| Formula | Symmetry | System | Method | Remark | Highest phonon wavenumber at q = 0 (without LO–TO splitting) [cm^-1] |
|---|---|---|---|---|---|
| 3R-niobium(IV) selenide | - | +0.5% (0001) biaxial strain | r2SCAN+D3(BJ) | without LO-TO splitting | 282 |
| CdHgTe2 | R3m | - | LDA | without LO-TO splitting | 165 |